Computed values

Formula, System, Method, Remark, Result
amorphous MoO3 with 4.1 OH per nm² (a model of molybdenum's native oxide), "reaction Ru(tmm)(CO)3 → Ru(tmm)(CO)2* + CO (Ru(tmm)(CO)3 = tricarbonyl(trimethylenemethane)ruthenium) at a full inhibitor layer of butylphosphonic acid (bound by BuPO3H2 + OH* → PC4H10O3* + H2O; 3.4 per nm²), less one molecule per cell,, 1.46 nm² cell, gas at 10 Pa", transition-state theory on rev-vdW-DF2//r2SCAN+rVV10, "not checked against measurements; a structure isn't fully relaxed; from a constrained structure, not a true saddle; one patch of a glass that a learned potential made; the reference layer relaxed to a lower form; with estimated vibrations", base-10 logarithm of the unimolecular rate constant from the adsorbed state in s⁻¹ at 250 °C -8.9
(0001)-oriented hexagonal La₂O₃ with a hydroxyl-terminated surface carrying 10.0 OH sites per nm², "MoO2Cl2 adsorbed on a full inhibitor layer of aniline (bound by aniline + OH* → C6H6N* + H2O; 3.3 per nm²), less one molecule per cell,, A = 1.20 nm², P = 10 Pa", transition-state theory on optB88-vdW//r2SCAN+rVV10, "not checked against measurements; the slab has a lower form; the surface has many forms, and lower ones may exist; with estimated vibrations", "log10 of the fractional coverage of physisorbed or chemisorbed intact molecules in equilibrium with the gas at 400 °C, not counting reactions -2.9"
bare copper(111), "bis(ethylcyclopentadienyl)ruthenium adsorbed on a full inhibitor layer of imidazole (bound by imidazole → C3H3N2* + ½ H2; 6.1 per nm²), A = 1.48 nm², P = 10 Pa", transition-state theory on rev-vdW-DF2//r2SCAN+rVV10, not checked against measurements; with estimated vibrations, "log10 of the fractional coverage of physisorbed or chemisorbed intact molecules in equilibrium with the gas at 250 °C, not counting reactions -9.5"
bare TiN(100), "reaction C2H5* + H2 → C2H6 + H* at a full inhibitor layer of iodoethane (bound by EtI → C2H5* + I*; 1.7 per nm²), 1.78 nm² cell", rev-vdW-DF2//r2SCAN+rVV10, r2SCAN+rVV10 missed its lab check on layers' densities and losses, "surface reaction barrier starting from the adsorbed state 0.66 eV; ETS − E(separated reactants) 0.43 eV; adsorbed-product state energy with respect to the isolated reactants -0.51 eV; reaction energy including product desorption, relative to the separated reactants -0.06 eV; by-product desorption energy 0.45 eV"
amorphous HfO₂ with 6.7 OH/nm², "tetrakis(dimethylamido)hafnium adsorbed on a full inhibitor layer of benzoic acid (bound by PhCOOH + OH* → C7H5O2* + H2O; 5.0 per nm²), less one molecule per cell,, A = 1.19 nm², P = 10 Pa", transition-state theory on rev-vdW-DF2//r2SCAN+rVV10, not checked against measurements; one patch of a glass that a learned potential made; with estimated vibrations, "log10 of the fractional coverage of physisorbed or chemisorbed intact molecules in equilibrium with the gas at 250 °C, not counting reactions -9.8"
bare Ru(0001), "reaction Ru(tmm)(CO)3 → Ru(tmm)(CO)2* + CO* (Ru(tmm)(CO)3 = tricarbonyl(trimethylenemethane)ruthenium) at a full inhibitor layer of (dimethylamino)dimethyl(octyl)silane (bound by SiMe2(nOct)(NMe2) → SiC12H28N* + ½ H2; 1.9 per nm²), less one molecule per cell,, 1.57 nm² cell, gas at 10 Pa", transition-state theory on optB88-vdW//r2SCAN+rVV10, "not checked against measurements; from a constrained structure, not a true saddle; the rate leaves out the wait in a deeper state, so may be far too fast; the reference layer relaxed to a lower form; the top may be a constrained point on the way into the layer; with estimated vibrations", "log10 of the site-normalized net reaction rate in s⁻¹ at 150 °C, with competing channels neglected 0.0; log10 of the site-normalized net reaction rate in s⁻¹ at 250 °C, with competing channels neglected -0.2; log10 of the site-normalized net reaction rate in s⁻¹ at 350 °C, with competing channels neglected -0.2"
"wurtzite CoO(0001) with 5.7 bridging OH per nm² (a model of cobalt's native oxide), carrying the product of MoO2Cl2 → MoO2Cl* + Cl*", "reaction MoO2Cl* + H2 → MoHO2* + HCl, A = 1.40 nm², P = 10 Pa", transition-state theory on HSE06-D3(BJ)//r2SCAN+rVV10, not checked against measurements, "activation energy of the reaction from the adsorbed state, from the local Arrhenius slope at 250 °C 0.99 eV; base-10 logarithm of the unimolecular rate constant from the adsorbed state in s⁻¹ at 250 °C 0.7; lg(k_rev/s⁻¹), T = 250 °C 10.0; log10 of the reaction probability per impingement at T = 250 °C -14.4"
"hydroxylated monoclinic ZrO2(-111), with 4.5 bridging OH per nm²", "tetrakis(dimethylamido)zirconium adsorbed on a full inhibitor layer of butanethiol (bound by BuSH + OH* → C4H9S* + H2O; 3.0 per nm²), 1.33 nm² cell", rev-vdW-DF2//r2SCAN+rVV10, not checked against measurements, E_ads of the molecule (negative = bound) -0.71 eV
bare molybdenum(110), "reaction C2F3O* + H2 → C2HF3O + H* at a full inhibitor layer of CF3COOH (bound by CF3COOH → C2OF3* + O* + ½ H2; 3.9 per nm²), A = 1.54 nm², P = 10 Pa", transition-state theory on rev-vdW-DF2//r2SCAN+rVV10, r2SCAN+rVV10 missed its lab check on layers' densities and losses; a lower path may exist, "lg(k_rev/s⁻¹), T = 250 °C 7.0; log10 of the reaction probability per impingement at T = 250 °C -8.9"
bare tungsten(110), "H2O adsorbed on a full inhibitor layer of methanethiol (bound by MeSH → CH3S* + ½ H2; 8.1 per nm²), surface cell area 1.48 nm²", r2SCAN+rVV10, -, nearest-neighbour distance from the molecule's H to surface S 2.39 Å; net charge of the adsorbed molecule by Bader charge analysis -0.03 e
bare iridium(111), "reaction [C4H9S]* + HfCl4 → Cl* + [C4H9S]HfCl3 at a full inhibitor layer of butanethiol (bound by BuSH → C4H9S* + ½ H2; 5.7 per nm²), less one molecule per cell,, A = 1.59 nm², P = 10 Pa", transition-state theory on r2SCAN+rVV10, "not checked against measurements; from a constrained structure, not a true saddle; the separated products may be too high; the top may be a constrained point on the way into the layer; with estimated vibrations", "log10 of the site-normalized net reaction rate in s⁻¹ at 150 °C, with competing channels neglected -6.9; log10 of the site-normalized net reaction rate in s⁻¹ at 250 °C, with competing channels neglected -5.5; log10 of the site-normalized net reaction rate in s⁻¹ at 350 °C, with competing channels neglected -4.6"
"methylated amorphous SiO2 (a model of SiOCH), with 2.8 Si-CH3 and 1.4 OH per nm²", "reaction O-[C3H9Si]* + NiCp2 → O-Ni(C5H5)* + [C3H9Si]C5H5 (NiCp2 = bis(cyclopentadienyl)nickel) at a full inhibitor layer of (dimethylamino)trimethylsilane (bound by SiMe3(NMe2) + H* → SiC3H9* + C2H7N; 0.7 per nm²), 1.45 nm² cell", HSE06-D3(BJ)//r2SCAN+rVV10, not checked against measurements; an unconfirmed saddle; its electronic state is in doubt; one patch of a glass that a learned potential made; the slab may have a lower form, ETS − E(separated reactants) 2.34 eV; surface reaction barrier starting from the adsorbed state 3.01 eV